We ran HSE06 ΔSCF on a Si atom (bonded to 4 C at 1.85 to 1.89 Å; 1.9 Å from the defect's centre; 1.4 Å into the 4H-SiC from the interface at the C face (000-1) of 4H-SiC) at a C dangling bond (backed by three Si) (charge 0; spin moment 1 μB; 0.9 Å into the 4H-SiC from the interface at the C face (000-1) of 4H-SiC) in a stack of SiO2 on the polar faces of 4H-SiC (model 4) (remark: atoms' shifts narrowly missed their lab check; one small model of the interface; the mean of any spin-split line; the frozen core made Si's shifts 12% too large in test molecules) and found that its XPS binding-energy shift of Si 2p from the same atom's defect-free value is -0.05 eV.